Simulation summary

| Formula | Space group | Theory | Result |
|---|---|---|---|
| PdEu2SrO5 | P4/mbm | HSE06 | computed least direct gap 2.34 eV |
| ScPbRbBr6 | P-31c | HSE06 | computed least direct gap 4.29 eV; computed band gap with spin-orbit coupling 3.87 eV; computed least direct gap with spin-orbit coupling 3.87 eV |
| Mn4Y8Ba5O21 | I4/m | HSE06 | computed least direct gap 3.32 eV |
| Ni5Te4O12Br2 | C2/c | HSE06 | computed least direct gap 3.98 eV; computed band gap with spin-orbit coupling 3.91 eV |
| AlCoMnNb | F-43m | HSE06 | computed least direct gap 1.18 eV; computed band gap with spin-orbit coupling 1.15 eV |
| ScKCl2F2 | P4/mmm | HSE06 | computed least direct gap 6.14 eV; computed band gap with spin-orbit coupling 6.09 eV |
| La2CoCrO6 | R-3 | HSE06 | computed least direct gap 3.01 eV |
| CaMnO2Cl | C2/m | HSE06 | computed least direct gap 3.03 eV |